We ran r²SCAN on Ta3W6Mo2 (space group C2/m) and found that its E_form is -0.09 eV atom⁻¹.